{"formula": "intermetallic Ti7PtAg4", "sg": "C2/m", "xc": "r²SCAN", "remark": "doubtful: it includes the strain energy of another functional's geometry", "ΔE_mix vs. Cmmm Pt2Ag and Cmmm Ti2Ag [meV atom⁻¹]": -148.7}